Calculated properties

the reaction Mo(OH)* → Mo* + OH* on Si-terminated Mo3Si(110) | harmonic transition-state theory on rev-vdW-DF2 (remark: this method missed its lab check on barriers) | log10 of the rate constant of the forward reaction in s⁻¹ at 200 °C 4.2 | log10 of the rate constant of the forward reaction in s⁻¹ at 300 °C 5.5 | log10 of the rate constant of the forward reaction in s⁻¹ at 400 °C 6.4 | log10 of the backward rate constant in site⁻¹ s⁻¹ at 300 °C and unit coverages 10.8
B in place of one N atom in the top plane of the N-terminated ε-TaN(10-11) surface | r2SCAN+rVV10 on rescaled rev-vdW-DF2 geometries (remark: the same calculation in rev-vdW-DF2 missed its lab check on pure metals) | substitution energy (B taken from gaseous BH3 minus 3/2 H2, N returned to gaseous NH3 minus 3/2 H2) 1.82 eV | impurity segregation energy, E(this site) − E(same site type 4.8 Å deep) 0.77 eV
reaction MoH2Cp2* → MoHCp2* + H* on Si-terminated hexagonal MoSi2(10-11) | r2SCAN+rVV10//rev-vdW-DF2 (remark: this method puts whole depositions too far uphill; the surface itself rearranges) | energy of reaction with all species adsorbed separately -1.46 eV
gaseous iPr-amd⁻, singlet, anion of: the neutral radical of the N,N'-diisopropylacetamidinato ligand | ωB97X-D3(BJ) | lowest CH₃ Hirshfeld group charge -0.06 e | maximum Hirshfeld partial charge among the CH₃ groups -0.05 e | partial charge (Hirshfeld) of the C not bound to any H 0.03 e | least positive nitrogen partial atomic charge (Hirshfeld) -0.34 e | most positive Hirshfeld charge on a single N atom -0.31 e | Hirshfeld charge on each CH group -0.03 e
short-circuited Zr(0001)/wurtzite AlN(0001)/Zr(0001) capacitor, 8 cation planes thick, hcp Zr strained to fit the film, single domain | HSE06 band edges on the r2SCAN+rVV10 line-up (remark: this method missed its lab check; an electrode reconstructed; an interface reacted) | electron barrier Φe at the interface with negative bound polarization charge 2.30 eV | EC − EF at the interface that the polarisation points towards 2.83 eV | hole barrier height for polarization directed away from the interface 3.38 eV | φBp at the interface where P points from the film into the electrode 2.86 eV
the reaction CF* → C* + F* on Mo(110) | r2SCAN+rVV10//rev-vdW-DF2 (remark: not checked against measurements) | energy of reaction with all species adsorbed separately -1.68 eV
GaN (wurtzite), Sc content 50% of all cation sites, Sc in alternate (0001) layers only, Ga₂₄Sc₂₄N₄₈ supercell, cell shape and volume relaxed to zero stress | HSE06 (remark: the same calculation in r2SCAN+rVV10 missed its lab check) | ordinary component of the high-frequency dielectric tensor, E ⊥ c 5.65 | high-frequency dielectric constant parallel to the c axis 5.48
NbNiSi (#62), r2SCAN-relaxed structure, b < a < c | HSE06 + Boltzmann transport with a constant mean free path (remark: the same calculation in r2SCAN missed its lab check) | apparent carrier density 1/(e·abs(⟨RH⟩)) at 295 K 2.98 ×10²² cm⁻³ | Hall mobility at 295 K divided by the mean free path in nm 1.10 cm² V⁻¹ s⁻¹
ferroelectric orthorhombic zirconium(IV) oxide, fluorine interstitial defect | r2SCAN with HSE06 band edges (remark: a lower state may be missing; the guest may have taken a host atom's site; a further charge may be stable) | maximum stable charge state, q_max 1 e
reaction 4/3 IrAl(s) + IrCp(CO)2(g) → 2/3 Al2O3(s) + 7/3 Ir(s) + 23/4 C(s) + 5/4 CH4(g) | optB88-vdW//rev-vdW-DF2 (remark: this method missed its lab check, putting depositions too far uphill) | ΔEel for the reaction -8.40 eV | reaction free energy at 200 °C with each gas at 1 bar -7.86 eV | reaction free energy at 300 °C with each gas at 1 bar -7.74 eV | reaction free energy at 400 °C with each gas at 1 bar -7.62 eV
Cu₂O(100) model of the Cu native oxide, with 5.6 bridging OH sites per nm², bis(cyclopentadienyl)dihydridomolybdenum adsorbed, surface cell area 1.43 nm² | r2SCAN+rVV10 | change in the surface-normal dipole moment per cell on adsorption, positive if its positive end is on the vacuum side 0.45 e Å | zero-point energy (ZPE) contribution to the adsorption energy 0.02 eV | entropy of adsorption in the harmonic approximation at 250 °C and 1 bar -176 J/(mol K)
monoclinic hafnium(IV) oxide, copper-on-hafnium substitution, total spin moment of 1 μB in the -2 charge state and 0 μB in the -3 charge state | DD-r2SCAN | mass-weighted lattice relaxation ΔQ between the -2 and -3 charge states 2.38 amu^½ Å | maximum displacement of any atom between the q = -2 and q = -3 geometries 0.25 Å